Task: estimate the PBEsol on HSE06 geometries result for C on N's site next to O on N's site in wurtzite AlN (P63mc) (charge +1, spin 1/2, about C1 symmetry, nucleus: Al with 3 N at 1.87 to 1.91 Å and 1 C at 1.95 Å, 1.95 Å from the atom with the most spin).
Answer: ²⁷Al C_Q 4.05 MHz and integrated spin magnetization in the atom's Voronoi volume 0.025 electrons

Q: What does r2SCAN on HSE06 geometries give for F on O's site next to Hf on Al's site in alpha-Al2O3 (R-3c) (charge -1, spin 1/2, about C1 symmetry, nucleus: Al with 1 F at 1.76 Å and 5 O at 1.93 to 2.01 Å, 3.01 Å from the atom with the most spin)?
A: The ²⁷Al C_Q is -4.45 MHz and the integrated spin magnetization in the atom's Voronoi volume is 0.074 electrons.